Q: What does MACE-MPA-0+D3(BJ) (machine-learned potential) give for Al5Ga2As7 (C2, no. 5) (C2 order with 52% unlike pairs)?
A: The formation enthalpy is -0.40 eV/atom.

Task: estimate the DFT (LDA) result for MoWS2Te2 (Pm, no. 6) (remark: doubtful: it includes the strain energy of another functional's geometry).
Answer: formation enthalpy -0.57 eV/atom

Q: What does DFT-PBEsol give for Ti4Si3Ge (P2/m, no. 10)?
A: The formation enthalpy is -0.59 eV/atom.

Q: What does DFT-PBEsol give for SnGe2SiO8 (P3m1, no. 156)?
A: The formation enthalpy is -1.76 eV/atom.